Task: estimate the Boltzmann equation in PET-OMat, on a structure that the potential relaxed and DFT didn't result for vanadium oxydifluoride (VOF2) (Cc) (temperature: 300) (remark: without scattering by spins).
Answer: direction-averaged lattice thermal conductivity at room temperature from the phonon BTE with a machine-learning interatomic potential 7.81 W/(m K), κph at room temperature along the most thermally conductive direction, from the BTE using a machine learning potential (MLP) 8.43 W/(m K), smallest eigenvalue of κ_lat (ML potential, phonon BTE, T = 300 K) 7.51 W/(m K), max-to-min anisotropy ratio of the phonon thermal conductivity at room temperature from BTE calculations with a machine-learned force field 1.12, isotopically pure mean κL at room temperature (MLIP, BTE) 7.82 W/(m K) and a-axis lattice thermal conductivity at room temperature (BTE, machine-learned potential) 7.51 W/(m K)